According to RS-DDH, Ba2LaTaO6 (space group R-3) has a theoretical minimum direct band gap of 5.703 eV. At the DFT-r2SCAN level, PtNi (space group R-3m) shows an average volume per atom of 13.4 Å³/atom. At the DFT-HSE06 level, MnPtTe (space group R3m) (-1.5% axial strain along [1-100] at fixed cross-section) shows a theoretical bandgap energy of 0.00 eV. At the DFT-PBEsol level, HfMoCN (space group P3m1) shows an average volume per atom of 11.1 Å³/atom.